fcc Al Σ5 (001) twist grain boundary containing O, one solute atom per 0.80 nm² by r²SCAN (remark: not checked against measurements) -> free-surface segregation energy from an interstitial site in bulk Al (negative if bound) (solute at its most stable site on either fracture surface) -0.12 eV